## CNC(CH2)NC* on Co(0001)
rev-vdW-DF2 results
shortest C–Co bond length between adsorbate and surface: 1.88 Å
longest C-N bond length in the adsorbate: 1.40 Å
carbon–carbon bond length in the adsorbate: 1.36 Å
C-H bond length of the adsorbed species: 1.09 Å